{"compound": "gas-phase reaction AlH2Me → AlH + CH4", "method": "transition-state theory on ωB97M(2)//PBE0-D3(BJ)", "remark": "not checked against measurements", "log10 of the HPL rate constant k∞ in s⁻¹ at 200 °C": -22.1, "log10 of the HPL rate constant k∞ in s⁻¹ at 300 °C": -15.8, "log10 of the HPL rate constant k∞ in s⁻¹ at 400 °C": -11.4}
{"compound": "gas-phase reaction IrHCl2 → IrCl + HCl", "method": "transition-state theory on CCSD(T)//PBE0-D3(BJ)", "remark": "not checked against measurements; the saddle lies below the separated products; spin-orbit coupling is treated only roughly; the program warned about an electronic state", "log10 of the HPL rate constant k∞ in s⁻¹ at 200 °C": -9.7, "log10 of the HPL rate constant k∞ in s⁻¹ at 300 °C": -5.2, "log10 of the HPL rate constant k∞ in s⁻¹ at 400 °C": -2.0}
{"compound": "gas-phase reaction TaCl4(NMe2) → TaHCl4 + MeN=CH2", "method": "transition-state theory on PBE0-D3(BJ)", "remark": "not checked against measurements; the saddle lies below the separated products", "log10 of the HPL rate constant k∞ in s⁻¹ at 400 °C": -1.5}